Simulation summary

compound	system	theory	remark	C_Q (e²qQ/h) of ¹⁷O [MHz]
amorphous indium gallium zinc oxide with an atomic ratio of In:Ga:Zn = 3:2:1	O atom (bonded to 3 In and 1 Ga; 2.86 Å from the defect) at an O vacancy holding one H (charge -1; as H on metal; the missing O was bonded to 2 In and 1 Ga; nearest metals Ga at 1.7 Å, In at 1.8 Å, In at 2.2 Å, Ga at 3.1 Å and Ga at 3.4 Å)	LAK on r²SCAN geometries	such values missed their lab check; a learned potential made the glass; it may ionize in a larger cell; metals trap two of the electrons, and in HSE06 such forms are almost never as stable as charge +1	-1.00